| Crystal | Space group | Functional | Volume [A^3/atom] |
|---|---|---|---|
| NiTl2KBr6 | P21/c, No. 14 | r²SCAN+U+rVV10 | 29.9 |